Simulation summary

Nb8Pt (I4/mmm), (110) surface, d_slab = 13.7 Å
functional: DFT-r2SCAN
mean nearest-neighbor separation: 2.785 Å
vertical distance between the film's topmost and bottommost nuclei: 11.37 Å
shortest interatomic distance: 2.753 Å

Bi4In5Sn2 (P2/m), (001) surface, d_slab = 11.0 Å
functional: DFT-PBEsol
mean nearest-neighbor separation: 3.135 Å
vertical distance between the film's topmost and bottommost nuclei: 8.559 Å
shortest interatomic distance: 3.091 Å

Hf4TiN4 (I4/m), (001) surface, 6.8 Å film
functional: DFT-r2SCAN
mean nearest-neighbor separation: 2.158 Å
vertical distance between the film's topmost and bottommost nuclei: 4.689 Å
shortest interatomic distance: 2.129 Å

MnRh2Sc (Fm-3m), (110) surface, d_slab = 8.7 Å
functional: DFT-PBEsol
mean nearest-neighbor separation: 2.616 Å
vertical distance between the film's topmost and bottommost nuclei: 6.814 Å
shortest interatomic distance: 2.566 Å

Be2Zn3SSe4 (Cm), (010) surface, 5.7 Å film
functional: DFT-HSE06
mean nearest-neighbor separation: 2.219 Å
vertical distance between the film's topmost and bottommost nuclei: 4.234 Å
shortest interatomic distance: 2.023 Å

CsOsNO3 (Pnma), (010) surface, 3.6 Å film
functional: DFT-HSE06
mean nearest-neighbor separation: 1.903 Å
vertical distance between the film's topmost and bottommost nuclei: 2.789 Å
shortest interatomic distance: 1.668 Å

BCo5Si2 (I4/mcm), (101) surface, d_slab = 7.7 Å
functional: DFT-r2SCAN
mean nearest-neighbor separation: 2.130 Å
vertical distance between the film's topmost and bottommost nuclei: 6.671 Å
shortest interatomic distance: 1.944 Å

IrW (P4/mmm), (110) surface, d_slab = 11.7 Å
functional: DFT-r2SCAN
mean nearest-neighbor separation: 2.683 Å
vertical distance between the film's topmost and bottommost nuclei: 9.565 Å
shortest interatomic distance: 2.646 Å

Hf3Mg3Zr (P63/m), (0001) surface, d_slab = 12.3 Å
functional: DFT-r2SCAN
mean nearest-neighbor separation: 3.035 Å
vertical distance between the film's topmost and bottommost nuclei: 10.22 Å
shortest interatomic distance: 2.967 Å

Co6W7 (R-3m), (10-11) surface, d_slab = 12.2 Å
functional: DFT-r2SCAN
mean nearest-neighbor separation: 2.447 Å
vertical distance between the film's topmost and bottommost nuclei: 11.52 Å
shortest interatomic distance: 2.247 Å

InNaSe2 (R-3m), (11-20) surface, d_slab = 6.0 Å
functional: DFT-r2SCAN
mean nearest-neighbor separation: 2.692 Å
vertical distance between the film's topmost and bottommost nuclei: 4.284 Å
shortest interatomic distance: 2.532 Å

AsBaCu (P213), (001) surface, d_slab = 13.2 Å
functional: DFT-HSE06
mean nearest-neighbor separation: 2.661 Å
vertical distance between the film's topmost and bottommost nuclei: 11.97 Å
shortest interatomic distance: 2.295 Å

CrAu8Ag2 (P-1), (010) surface, 9.8 Å film
functional: DFT-r2SCAN
remark: not the ground state
mean nearest-neighbor separation: 2.795 Å
vertical distance between the film's topmost and bottommost nuclei: 8.964 Å
shortest interatomic distance: 2.723 Å

Co2In4Sc5 (Pbam), (100) surface, d_slab = 3.7 Å
functional: DFT-r2SCAN
mean nearest-neighbor separation: 2.567 Å
vertical distance between the film's topmost and bottommost nuclei: 3.378 Å
shortest interatomic distance: 2.322 Å

Mg3Pd2PtY3 (P-62m), (10-10) surface, d_slab = 12.6 Å
functional: DFT-r2SCAN
mean nearest-neighbor separation: 2.808 Å
vertical distance between the film's topmost and bottommost nuclei: 11.23 Å
shortest interatomic distance: 2.682 Å

HgZnS2 (Cm), (010) surface, 3.9 Å film
functional: DFT-HSE06
mean nearest-neighbor separation: 2.315 Å
vertical distance between the film's topmost and bottommost nuclei: 2.537 Å
shortest interatomic distance: 2.258 Å

Ba2Zn, thin film exposing the (110) face, about 12 Å thick, with calcium in place of the outermost barium
functional: DFT-PBEsol
mean nearest-neighbor separation: 3.174 Å
height difference Δz between the highest and lowest atoms: 8.033 Å
nearest-neighbour distance from a substitution site to the rest of the slab: 3.079 Å

Al2Au2BaMg (P-3m1), (11-20) surface, d_slab = 6.7 Å
functional: DFT-r2SCAN
mean nearest-neighbor separation: 2.773 Å
vertical distance between the film's topmost and bottommost nuclei: 4.811 Å
shortest interatomic distance: 2.522 Å

BaIn2Ir4Sn4 (I-42m), (100) surface, d_slab = 10.6 Å
functional: DFT-r2SCAN
mean nearest-neighbor separation: 2.701 Å
vertical distance between the film's topmost and bottommost nuclei: 9.960 Å
shortest interatomic distance: 2.559 Å

Fe3GaNi4 (I4/mmm), (100) surface, d_slab = 7.1 Å
functional: DFT-PBEsol
mean nearest-neighbor separation: 2.438 Å
vertical distance between the film's topmost and bottommost nuclei: 5.655 Å
shortest interatomic distance: 2.391 Å

NiO2Pt, thin film exposing the (11-20) face, ≈7-Å-thick layer with the outermost Ni substituted by Co, indices in the ordered crystal's lattice basis
functional: DFT-PBEsol
mean nearest-neighbor separation: 1.895 Å
height difference Δz between the highest and lowest atoms: 5.668 Å
nearest-neighbour distance from a substitution site to the rest of the slab: 1.831 Å

In4PtSc5 (P4/mmm), (101) surface, d_slab = 9.6 Å
functional: DFT-r2SCAN
mean nearest-neighbor separation: 2.918 Å
vertical distance between the film's topmost and bottommost nuclei: 9.066 Å
shortest interatomic distance: 2.587 Å

O3-LiMoO2, (10-10) surface, d_slab = 4.0 Å
functional: DFT-r2SCAN
mean nearest-neighbor separation: 1.918 Å
vertical distance between the film's topmost and bottommost nuclei: 3.777 Å
shortest interatomic distance: 1.823 Å

AlRu4Ta3 (P4/mmm), (110) surface, d_slab = 4.3 Å
functional: DFT-r2SCAN
mean nearest-neighbor separation: 2.551 Å
vertical distance between the film's topmost and bottommost nuclei: 2.182 Å
shortest interatomic distance: 2.506 Å

CrPt (P4/mmm), (101) surface, d_slab = 8.7 Å
functional: DFT-PBEsol
remark: not the ground state; doubtful: the cells may be in different spin or electronic states, so their differences needn't come from the stated change
mean nearest-neighbor separation: 2.561 Å
shortest interatomic distance: 2.531 Å

Au6InSn3 (Cmc21), (110) surface, 13.9 Å film
functional: DFT-PBEsol
mean nearest-neighbor separation: 2.757 Å
vertical distance between the film's topmost and bottommost nuclei: 13.34 Å
shortest interatomic distance: 2.693 Å

GaPdRu2Sc4 (R-3m), (11-20) surface, d_slab = 6.8 Å
functional: DFT-r2SCAN
mean nearest-neighbor separation: 2.707 Å
vertical distance between the film's topmost and bottommost nuclei: 4.738 Å
shortest interatomic distance: 2.584 Å

HgMg2S4Zn (P3m1), (11-20) surface, d_slab = 9.9 Å
functional: DFT-HSE06
mean nearest-neighbor separation: 2.385 Å
vertical distance between the film's topmost and bottommost nuclei: 8.775 Å
shortest interatomic distance: 2.247 Å

MnP-type tungsten phosphide (Pnma), (110) surface, d_slab = 5.6 Å
functional: DFT-r2SCAN
mean nearest-neighbor separation: 2.374 Å
vertical distance between the film's topmost and bottommost nuclei: 5.481 Å
shortest interatomic distance: 2.304 Å

PdRh3 (I4/mmm), (100) surface, d_slab = 5.7 Å
functional: DFT-r2SCAN
mean nearest-neighbor separation: 2.646 Å
vertical distance between the film's topmost and bottommost nuclei: 3.824 Å
shortest interatomic distance: 2.623 Å

Ag3Cu7 (P4/mmm), (101) surface, d_slab = 5.6 Å
functional: DFT-r2SCAN
mean nearest-neighbor separation: 2.513 Å
vertical distance between the film's topmost and bottommost nuclei: 5.175 Å
shortest interatomic distance: 2.391 Å

BaLa2Se3 (P-3m1), (10-10) surface, d_slab = 15.0 Å
functional: DFT-r2SCAN
mean nearest-neighbor separation: 3.001 Å
vertical distance between the film's topmost and bottommost nuclei: 13.69 Å
shortest interatomic distance: 2.820 Å